Compound; Symmetry; System; observed; Theory; Remark; Result
TiPtCuIn; F-43m; -; -; LDA; -; ΔHf -0.50 eV/atom
orthorhombic TaAgTlKSe4; I222; -; -; GGA-PBEsol; -; ΔHf -0.64 eV/atom
trigonal scandium yttrium gallium nitride (ScY3Ga2N6); P3m1; lattice parameters set to ScIn3Ga2N6 values; -; DD-RSH-CAM; -; calculated Eg^dir 3.314 eV
trigonal ordered Ge0.25Si0.75; P3m1; +2.4% biaxial strain parallel to (0001); -; PBEsol on HSE06 bands with spin–orbit coupling; doubtful; "out-of-plane component of the electron mobility μn under in-plane strain (300 K) 173.0 cm²/Vs; hole mobility μh at 300 K (averaged over directions) 1979 cm²/Vs; average μh in the strain plane at 300 K 2298 cm²/Vs; hole mobility μh normal to the plane of strain at 300 K 1343 cm²/Vs"
hexagonal vanadium cobalt silicide (VCoSi); P-62m; -; -; HSE; -; "N(E) within ~0.2 eV of EF 0.152 states/eV per atom; spin polarization near EF 8.28 %; largest local spin magnetic moment μ_spin 1.436 μB"
rhombohedral Mg2NF; R-3m; -; Mg2NF (tetragonal, I41/amd): density 3.07 g/cm³ (X-ray density, powder X-ray diffraction); r²SCAN; -; "ρ_calc 3.100 g/cm³; ⟨dNN⟩ 2.156 Å; a-axis length 3.153 Å; unit cell dimension c 15.23 Å; mean bond length between the Mg site and its 6 nearest neighbours 2.229 Å"
rhombohedral Zn2SiGeSe6; R3; -1.5% [0001] uniaxial strain; -; HSE06+D3(BJ); -; "calculated Eg^dir 1.140 eV; ΔE vs. the undeformed cell 0.643 meV per atom; longitudinal stress in uniaxial tension (+) or compression (−) -0.691 GPa"
K4AgCl5; R-3m; -; -; HSE; -; ΔHf -1.77 eV/atom
tetragonal lanthanum iridium arsenide (LaIrAs); I4_1md; +2% biaxial strain parallel to (100); -; GGA-PBEsol; without LO-TO splitting; maximum zone-center phonon frequency (no LO-TO splitting) 243 1/cm
rhombohedral ordered Rb0.5K0.5F; R-3m; -; -; RPA@r²SCAN; -; ΔHf -2.89 eV/atom
tetragonal Ca-La-Lu-Zn compound CaLaLuZn; I4/mmm; -; -; r²SCAN; -; "elastic modulus C33 46.54 GPa; elastic modulus C44 24.25 GPa; Poisson's ratio (Hill) 0.221; aggregate compressional wave velocity VP 3.325 km/s; transverse acoustic velocity vT in polycrystalline form 1.989 km/s; elastic Debye temperature θD 208.6 K"
trigonal Mo-Zn compound Mo2Zn; P-3m1; -; -; GGA-PBEsol; -; bulk modulus K 219 GPa